First-principles data

Compound	Space group	Functional	N(E) within ~0.2 eV of E_F [states/eV per atom]
trigonal Co-Ga compound Co2Ga3	P-3m1, #164	LDA (VWN)	0.827